First-principles data

- Th2NiC (Cmcm), (101) surface, no spin: r²SCAN surface energy 1.07 J/m2
- orthorhombic Ga2FeMn (Pmmm), (012)-oriented surface: r²SCAN surface energy 1.20 J/m2
- orthorhombic Ga11Fe4Mn9 (Cmmm), (130)-oriented surface: r²SCAN surface energy 1.42 J/m2
- orthorhombic NiSO4 (nickel(II) sulfate) (Cmcm), (111)-oriented surface: r2SCAN+U surface energy 0.71 J/m2